crystal & space group & method & result \\
\hline
tetragonal Au4 O5 Te1 & I$\bar{4}$m2, No. 119 & r2SCAN & calculated band gap 0.00 eV \\
triclinic Ag1 Ca1 Se2 & P1, No. 1 & r2SCAN & density 5.24 g cm⁻³; energy above the convex hull of competing phases 35 meV per atom; cohesive energy 3.68 eV atom⁻¹ \\